CdNpO4 (space group Cmmm) was studied in r2SCAN+U, where its shear elastic modulus equals 42 GPa and its elastic modulus equals 115 GPa.
Within r2SCAN+U, with PBEsol+U's ε∞, Ba6SrNi2O9 (barium strontium nickel oxide) (space group #107) is found to have a highest optical phonon frequency for q → 0 including the nonanalytic term of 581 cm⁻¹ and a wavenumber span over which the real part of the dielectric function ε1 is negative, within 30 to 330 cm⁻¹ of 139 cm⁻¹.
cubic SrVO3 (space group #221) was studied in GGA-PBEsol, where its heat of formation equals -2.87 eV/atom.
RaAu intermetallic (space group #62) was studied in r²SCAN, where its theoretical density equals 9.71 g/cc, its energy relative to competing phases equals -27 meV atom⁻¹, its cohesive energy of the solid equals 3.15 eV/atom and its N(EF) equals 0.51 per eV per atom.
Cd3I5Cl (space group #157) was studied in rev-vdW-DF2, where its volume equals 34.5 A^3/atom.
Within r2SCAN+rVV10, HgGa2Al2 intermetallic (space group #166) is found to have a heat of formation of 0.12 eV/atom.
Within r²SCAN, La5Rh3 (space group P4/ncc) is found to have a shear elastic modulus of 8 GPa and an elastic modulus of 24 GPa.
Within r2SCAN+U, RaUO4 (radium uranium oxide) (space group #57) (temperature: 600) is found to have a κL along c at 600 K (r2SCAN+U, phonon BTE) of 1.87 W/(m·K).
Within PBE0, Sr2Br3F13 (space group #2) (remark: without LO-TO splitting) is found to have a highest Γ-point phonon frequency of 561 cm⁻¹.
CuAlS2 (copper aluminum sulfide) (space group #33) (bands: hse06, direction: fastest, kelvin: 300, field: 100, length: 50) was studied in ensemble Monte Carlo (on r2SCAN's valleys corrected by HSE06), where its peak electron drift velocity equals 1.61 10⁷ cm/s, its electron vd (100 kV/cm) equals 1.39 10⁷ cm/s and its mean electron velocity over the first 50 nm of travel (E = 100 kV/cm) equals 1.91 10⁷ cm/s.
Within HSE06, with r2SCAN's spin-orbit correction and a shift set by hand, BiCdO3 (bismuth cadmium oxide) (space group #146) (wavelength: 430, thickness: 400, diameter: 20, bias: 0.8, gap: HSE06, bands: semilocal, shift: 0.12) (remark: with an input set by hand) is found to have a calculated photodiode band gap of 1.87 eV.
Within r²SCAN, HfTaAl6 (space group I4mm) is found to have a heat of formation of -0.35 eV/atom.
MoBO3 (space group #187) (NSP calculation) was studied in HSE, where its heat of formation equals -1.72 eV/atom.
Within r²SCAN, a (0001) slab of Co3Ni intermetallic (space group #194) is found to have a work function φ of 4.93 eV.
Li2NiSi (space group F-43m) was studied in GGA-PBEsol, where its B0 equals 92 GPa.
Within r2SCAN+rVV10, MoReS3Cl (space group #2) is found to have a calculated VBM–CBM gap of 0.55 eV.
ScNb2N2 (scandium niobium nitride) (space group #164) was studied in r2SCAN+D4, where its heat of formation equals -1.48 eV/atom.
Hf4S (hafnium sulfide) (space group #13) was studied in r²SCAN, where its net magnetic moment μ equals 0.00 μB/atom.
Within AMSET without the carriers' screening of phonons (r2SCAN's bands fitted to HSE06's, with spin-orbit coupling), Th3As4 (thorium arsenide) (space group #220) (temperature: 600, bands: hse06, carriers: holes, doping: 19) is found to have a μp at 600 K from AMSET of 43 cm2/V·s, a hole mobility μh at 600 K along the second-highest-mobility axis (AMSET) of 43 cm2/V·s, a relative contribution of polar optical phonons to hole scattering in the pure crystal at 600 K of 94 %, a Fröhlich scattering rate for holes in the pristine material at 600 K of 61.8 per ps, an AMSET-calculated mobility at 600 K for a hole concentration of 10¹⁹ cm⁻³ of 40 cm2/V·s and a p-type conductivity at p = 10¹⁹ cm⁻³ and 600 K (AMSET) of 65 S/cm.
Within r²SCAN, Sr4Ca2V5MoO18 (space group #123) is found to have a heat of formation of -2.96 eV/atom.
Gd2AlSbO7 (space group #74) was studied in r²SCAN, where its volume equals 12.0 A^3/atom.
Within r²SCAN, GaAl3N4 (space group P-43m) (temperature: 300) is found to have a highest principal lattice thermal conductivity (LTC) at 300 K from an r2SCAN phonon BTE calculation of 123.15 W/(m·K), an isotope-pure κph at T = 300 K, averaged over directions (BTE, r2SCAN) of 128.97 W/(m·K), a 4-phonon to total scattering rate ratio for heat-carrying modes (phonon BTE, r2SCAN, 300 K) of 2.0 %, a κ-weighted median phonon MFP (r2SCAN, BTE, 300 K) of 244.3 nm, an a-axis lattice thermal conductivity at 300 K (r2SCAN, phonon BTE) of 123.15 W/(m·K) and a BTE-calculated b-direction phonon thermal conductivity κph at 300 K in r2SCAN of 123.15 W/(m·K).
Within r²SCAN, Al2GeSe4 (space group #5) is found to have a r2SCAN electronic dielectric constant of 7.56.
Within r2SCAN+U, Ni4VO5 (space group I4/m) is found to have a volume of 9.4 A^3/atom.
Ga2CN (space group P-4m2) was studied in r²SCAN, where its B0 equals 167 GPa.
Within r2SCAN+rVV10, MgIn3ON3 (space group #26) is found to have a B0 of 133 GPa.
Within r²SCAN, TiNb5Sn2 (space group P-4m2) is found to have a heat of formation of -0.24 eV/atom.
AcBiO4 (actinium bismuth oxide) (space group #141) was studied in r²SCAN, where its theoretical density equals 9.31 g/cc, its cohesive energy of the solid equals 4.74 eV/atom and its N(EF) equals 0.34 per eV per atom.
Nb2FeCo3Sb3 (niobium iron cobalt antimonide) (space group #44) was studied in r²SCAN, where its heat of formation equals -0.23 eV/atom.
Within PBEsol, with HSE06's band energies, Mg5CdS6 (magnesium cadmium sulfide) (space group #12) is found to have an acoustic-phonon share of the inverse hole mobility 1/μh (nearest 5%) of 5 %, a hole momentum relaxation time of 14 fs, a full-matrix-element hole mobility along the axis where it is largest of 69 cm2/V·s, a thermopower magnitude at a hole density of 10¹⁸ cm⁻³ from the same model of 410 uV/K, a m*_DOS,h (HSE06 bands) of 0.81 m_0 and a product of the hole mobility and the 3/2 power of the relative DOS effective mass of 28 cm2/V·s.
A (10-10) slab of TaFe2Ru9Ga6 intermetallic (space group #162) was studied in r²SCAN, where its surface energy γ equals 2.14 J m⁻².
Li2CdZn2Ge3P4S4 (space group #81) was studied in HSE, where its calculated VBM–CBM gap equals 2.20 eV.